At the r²SCAN level, NbRb3O4 (I-42m) shows an electron effective mass of 0.58 m0.

According to AM05, Na5PO4Te (P4/nmm) has an electron effective mass of 0.37 m0.

According to r²SCAN, ZnGaNO (Pca21) (+3% uniaxial strain along [100]) has an electron effective mass of 0.18 m0.

According to HSE06+D3(BJ), C4Br6 (C2/m) has an electron effective mass of 1.41 m0.

According to TASK, Mg2CaS3 (C2/c) (remark: doubtful) has an electron effective mass of 0.45 m0.

According to rVV10, C4H5IN2O (P-1) (2 GPa) (remark: doubtful) has an electron effective mass of 1.36 m0.

At the rVV10 level, C22H12N2O2S (P-1) (3 GPa) (remark: doubtful: the cell may not be fully relaxed) shows an electron effective mass of 3.93 m0.

According to GGA-PBEsol, Ge (P43212) (-0.5% biaxial strain in the (001) plane) has an electron effective mass of 0.08 m0. Measurements on unstrained Ge (Fd-3m) find an electron mass of 0.082 m_e (light electrons (smaller of two masses)).

According to HSE06+D3(BJ), Ga2SeS (P21/m) has an electron effective mass of 0.19 m0.

According to r²SCAN, Sc2TaNbO8 (Pnc2) (+2.4% biaxial strain in the (001) plane, other dimensions held) (remark: doubtful) has an electron effective mass of 1.39 m0.

According to rev-vdW-DF2, Bi4PbSrO8 (Cm) (at the lattice parameters of BaSrBi4O8) has an electron effective mass of 0.47 m0.

At the r²SCAN level, Bi2LaO4Cl (P4/mmm) (-0.5% (001) biaxial strain) shows an electron effective mass of 0.30 m0.